Simulation summary

ZnV2O6 (zinc metavanadate) (C2/c), (100) face; r²SCAN+U+rVV10; surface energy 0.68 J/m²
Hf2N2Te (I4/mmm), (001) surface; PBEsol; surface energy 0.59 J/m²
NbTa (P42/mmc), (212) face; r2SCAN; surface energy 2.58 J/m²
Be2SiC2 (P42/nmc), (203) face; r²SCAN+rVV10; surface energy 2.10 J/m²